DFT results

4H-silicon carbide, complex of a F-on-C substitution and Si on the C site (F$_{C}$–Si$_{C}$), polytype 4H, defect charge -1, C position with 4-fold Si coordination at 1.89 Å by r²SCAN (remark: such values missed their lab check) → initial-state C 1s binding-energy shift from the perfect crystal (one atom 3.9 Å from the defect's centre, the higher in value of 2 sorts there) -0.40 eV, initial-state C 1s binding-energy shift from the perfect crystal (one atom 4.3 Å from the defect's centre) -0.21 eV